First-principles data

## baddeleyite-type hafnium oxide, pair made of a silicon dopant on a hafnium site and a tungsten dopant on a hafnium site, charge +1, spin 1/2, about C1 symmetry, nucleus: Si with 4 O at 1.64 to 1.71 Å, part of the defect, 3.82 Å from the atom with the most spin
PBEsol on HSE06 geometries results
net unpaired spin inside the atomic Voronoi polyhedron: 0.001 electrons